First-principles data

* Nb$_4$N$_3$ in I4/mmm, No. 139, Na$_{i}$: RPBE on r2SCAN geometries (remark: not checked against measurements) E$_{sol}$(Na) vs. bulk Na 7.52 eV